Simulation summary

We ran r²SCAN on the Heusler Pd2MnAl(110) surface in Fm-3m (outermost layer Pd2MnAl, subsurface Pd2MnAl) and found that its outer atoms move out from slab middle (Mn) is 0.11 Å, its outer atoms move out from slab middle (Pd) is -0.12 Å and its outer atoms move out from slab middle (Al) is -0.05 Å.
When the ZrNi4In(110) surface in F-43m (outermost layer a half-occupied layer of Ni, subsurface ZrNi2In) is calculated with r²SCAN, the outer atoms move out from slab middle (Ni) is -0.27 Å.
When the CH5B9Br5Cs(001) surface in P4/nmm (outermost layer a half-occupied layer of Cs, subsurface Br) is calculated with r²SCAN+rVV10, the outer atoms move out from slab middle (Cs) is -0.50 Å.
We ran r²SCAN+U on the alpha-CoV2O6(20-1) surface in C2/m (outermost layer O, subsurface V) and found that its outer atoms move out from slab middle (O) is -0.01 Å.